Computed values

When Pm-3m ScPd3(110) on Immm Ti3B4(001) is calculated with r2SCAN+rVV10, the interface separation energy is 3.81 J/m^2, the minimum atom–atom distance between film and substrate is 2.30 Å and the contact potential V$_c$ is 0.69 eV.
We ran r2SCAN+rVV10 on Pd$_2$Si(0001) grown on Bi$_2$Te$_2$Se(0001) (remark: this method failed a lab check: work of separation) and found that its interface separation energy is 0.87 J/m^2.
We ran r2SCAN+rVV10 on the RuAl(110)–SrO-terminated SrTiO$_3$(001) interface (remark: this method failed its lab check) and found that its work of interfacial separation per unit area is 0.93 J/m^2, its W$_{adh}$ (upper limit 2 × metal surface energy) is 0.93 J/m^2 and its equilibrium wetting angle θ$_{eq}$ is 131 °.
When the Pd(001)–CdF$_2$(111) interface is calculated with r2SCAN+rVV10 (remark: this method failed a lab check: a work of adhesion's change between two substrates), the work of interfacial separation per unit area is 0.88 J/m^2, the W$_{adh}$ (upper limit 2 × metal surface energy) is 0.88 J/m^2 and the equilibrium wetting angle θ$_{eq}$ is 126 °.
When the Ru(0001)–CeO$_2$(111) interface is calculated with r2SCAN+rVV10 (remark: this method failed a lab check: a work of adhesion's change between two substrates), the work of interfacial separation per unit area is 2.16 J/m^2, the W$_{adh}$ (upper limit 2 × metal surface energy) is 2.16 J/m^2 and the equilibrium wetting angle θ$_{eq}$ is 109 °.
When MgBe$_2$N$_2$(0001) grown on MnPS$_3$(001) is calculated with r2SCAN+rVV10, the interface separation energy is 0.34 J/m^2, the minimum atom–atom distance between film and substrate is 2.95 Å and the interface dipole barrier is 0.12 eV.
We ran r2SCAN+rVV10 on MnBi(10$\bar{1}$0) grown on Mg$_2$GeO$_4$(110) (remark: this method failed a lab check: work of separation) and found that its interface separation energy is 1.31 J/m^2.
When Mg$_2$NF(001) grown on tetragonal GeO$_2$(100) is calculated with r2SCAN+rVV10, the interface separation energy is 0.80 J/m^2, the minimum atom–atom distance between film and substrate is 2.01 Å and the interface dipole barrier is -1.40 eV.